First-principles data

compound, symmetry, functional, reflectance at 450 nm [%], reflectance at 550 nm [%], reflectance at 633 nm [%], reflectance at 650 nm [%]
RbPaPo3, P63/mmc, r2SCAN+rVV10, 28, 28, 33, 35